Calculated properties

We ran DFT-PBEsol on ordered Cd$_{0.5}$Zn$_{0.5}$S(11$\bar{2}$0) (space group P3m1, no. 156) (7.9 Å thin film) and found that its mean NN distance is 2.346 Å, its slab thickness d between the centres of the outermost atoms is 6.715 Å and its min. internuclear distance is 2.237 Å.
We ran DFT-PBEsol on the (11-20) surface of Al2CTe (space group R3m) (9.0 Å film) and found that its mean NN distance is 2.104 Å, its slab thickness d between the centres of the outermost atoms is 8.451 Å and its min. internuclear distance is 1.855 Å.
When the (110) surface of LiI (space group Fm-3m) (10.6 Å film) is calculated with DFT-PBE, the mean NN distance is 2.861 Å, the slab thickness d between the centres of the outermost atoms is 8.648 Å and the min. internuclear distance is 2.761 Å.
When the (001) face of laurite (RuS$_2$) (8.4 Å thin film) is calculated with DFT (r2SCAN), the mean NN distance is 2.212 Å, the slab thickness d between the centres of the outermost atoms is 6.821 Å and the min. internuclear distance is 2.174 Å.
We ran DFT-PBE on a (100)-oriented film of CoB (about 8 Å thick, with manganese in place of the outermost cobalt) and found that its mean NN distance is 1.932 Å, its thickness excluding van der Waals radii is 7.014 Å and its nearest-neighbor distance between a substituted site and the rest of the film is 2.088 Å.
We ran DFT-PBE on BaHfCCl(11$\bar{2}$0) (space group R3m, no. 160) (7.1 Å thin film) and found that its mean NN distance is 2.378 Å, its slab thickness d between the centres of the outermost atoms is 9.236 Å and its min. internuclear distance is 2.076 Å.
We ran DFT-PBEsol on BaSi$_2$(11$\bar{2}$0) (space group P6/mmm, no. 191) (4.1 Å thin film) and found that its mean NN distance is 2.686 Å, its slab thickness d between the centres of the outermost atoms is 2.443 Å and its min. internuclear distance is 2.287 Å.
When Rb$_4$PCl(100) (space group Pmn2$_1$, no. 31) (5.3 Å thin film) is calculated with DFT-PBEsol, the mean NN distance is 3.220 Å, the slab thickness d between the centres of the outermost atoms is 3.207 Å and the min. internuclear distance is 3.178 Å.
When NbAs(100) (space group I4$_1$md, no. 109) (6.9 Å thin film) is calculated with DFT-PBE, the mean NN distance is 2.568 Å, the slab thickness d between the centres of the outermost atoms is 5.640 Å and the min. internuclear distance is 2.486 Å.
When the (0001) face of quartz (SiO$_2$) (space group P3$_1$21, no. 152) (7.3 Å thin film) is calculated with DFT-PBEsol, the mean NN distance is 1.587 Å, the slab thickness d between the centres of the outermost atoms is 6.448 Å and the min. internuclear distance is 1.520 Å.
We ran DFT-PBEsol on TiVSi$_2$(010) (space group Cmmm, no. 65) (6.3 Å thin film) and found that its mean NN distance is 2.511 Å, its slab thickness d between the centres of the outermost atoms is 4.256 Å and its min. internuclear distance is 2.486 Å.
When TaPbSe$_2$(11$\bar{2}$0) (space group P$\bar{6}$m2, no. 187) (8.5 Å thin film) is calculated with DFT (LDA), the mean NN distance is 2.616 Å, the slab thickness d between the centres of the outermost atoms is 7.113 Å and the min. internuclear distance is 2.439 Å.